| formula | space group | system | functional | remark | N(E) within ~0.2 eV of EF [states/eV per atom] |
|---|---|---|---|---|---|
| N5Ti6 (110) surface | C2/m, No. 12 | 4.3-Å-thick slab | r2SCAN meta-GGA | - | 0.741 |
| BiCaRh (010) surface | Pnma, No. 62 | 9.3-Å-thick slab | rev-vdW-DF2 | - | 0.715 |
| SrAu2Ag2 | I4/mmm | (100) surface, 6.2 Å film | r2SCAN meta-GGA | doubtful | 0.400 |
| Al3PtRhRu (010) surface | Amm2, No. 38 | 4.2-Å-thick slab | r2SCAN meta-GGA | - | 0.551 |